First-principles data

Compound; Space group; System; Theory; Calculated min. direct gap [eV]
ordered Ge0.25Si0.75; P3m1, #156; -; PBE; 0.704
Zn6SeTe5; P3m1, #156; +2% strain along the [1-100] axis, no transverse cell relaxation; HSE06@PBE; 1.463